Simulation summary

1. RbSrCl2Br in P4/mbm, (100) surface, 3.8 Å film: DFT-HSE06 surface energy σ 0.24 J/m2
2. Ni2AgIn in P-3m1, (10-10) surface, 14.6 Å film: r²SCAN+rVV10 (remark: doubtful: it includes the strain energy of another functional's geometry) surface energy σ 1.57 J/m2
3. (100) Ni2TiSi2 surface in P4/nmm, thickness t = 5.4 Å: DFT-PBEsol surface energy σ 2.20 J/m2
4. (11-20) NiAs-type TiSe surface, thickness t = 10.1 Å: DFT-PBEsol surface energy σ 1.19 J/m2
5. (001) B1 YS surface, thickness t = 8.2 Å: DFT-r2SCAN surface energy σ 0.65 J/m2
6. (10-10) hexagonal CoS surface, thickness t = 8.6 Å: DFT-PBEsol surface energy σ 0.67 J/m2
7. WMo in Amm2, (010) surface, 6.7 Å film: AM05 (remark: doubtful: it includes the strain energy of another functional's geometry) surface energy σ 3.61 J/m2
8. (11-20) ordered Rb0.5K0.5ZnP surface in P-3m1, thickness t = 4.0 Å: DFT-r2SCAN surface energy σ 0.46 J/m2
9. (010) TiCs2F4Cl2 surface in C2/m, thickness t = 10.3 Å: DFT-r2SCAN (remark: doubtful: it includes the strain energy of another functional's geometry) surface energy σ 0.14 J/m2
10. (11-20) TlRbI2 surface in R3m, thickness t = 7.4 Å: MACE-MPA-0 (machine-learned potential) surface energy σ 0.15 J/m2
11. (0001) SnAg3 surface in P63/mmc, thickness t = 4.7 Å: DFT-r2SCAN surface energy σ 0.71 J/m2
12. (010) Ag2BaTe2 surface in Pnma, thickness t = 4.6 Å: HISS (remark: doubtful: it includes the strain energy of another functional's geometry) surface energy σ 0.38 J/m2
13. Pd3S2 in R32, (10-11) surface, 13.1 Å film: DFT-r2SCAN surface energy σ 0.61 J/m2
14. (100) CoGe2 surface in C2/m, thickness t = 10.8 Å: PET-OMat-S (machine-learned potential) surface energy σ 1.01 J/m2
15. La3Pd in Pnma, (100) surface, 10.8 Å film: HISS (remark: doubtful: it includes the strain energy of another functional's geometry) surface energy σ 0.87 J/m2
16. (001) TaAsTe surface in Immm, thickness t = 19.3 Å: PET-OMAD-S (machine-learned potential) surface energy σ 1.18 J/m2